low-density a-InGaZnO₄ containing one V_O, ρ = 5.53 g cm⁻³, 168-atom sample no. 4; HSE06 (relaxed in HSE06) + transition-state theory with r2SCAN prefactors (remark: a learned potential made the glass; not checked against measurements; corrected for the glass's own relaxation); diffusion activation energy of the defect (charge state +2, 100–400 °C) 1.30 eV; log₁₀(D₀ / cm² s⁻¹) for charge state +2, 100–400 °C -0.7